First-principles data

| Crystal | System | Method | Remark | Energy of adsorption, negative when adsorption is favorable [eV] |
|---|---|---|---|---|
| Sn(NMe2)4 adsorbed on GaN(0001), with OH on three in four of the top Ga atoms and H2O on the rest | non-dissociative adsorption, θ = 0.95 nm⁻² | RPBE-D3//r²SCAN+rVV10 | not checked against measurements; the slab has an unscreened polarization field; the surface is metastable, as it has a lower form | -0.89 |